First-principles data

According to RPBE, a Si dangling bond (backed by three Si, a centre of the Pb family) near the interface of SiO2/Si(110) interface (0.9 Å into the Si from interface 1, total charge 0, reaction: Si• + NH3 → Si-NH2 + H) (remark: one path at one site in one model; the bonds that change differ from those named; the released atom ends up bonded, not free; not checked against measurements) has an apparent activation energy relative to the separated neutral dangling bond and gas-phase NH3 of 1.26 eV.